DFT results

Compound, Case, Functional, Remark, Static dielectric constant perpendicular to c at fixed strain, "c-axis static dielectric constant, strain-clamped"
wurtzite AlN alloyed with Fe at 25% of the cation sites, "stress-free, one quasi-random Al36Fe12N48 cell", r2SCAN meta-GGA, an electronic state is unsure, 9.35, 11.18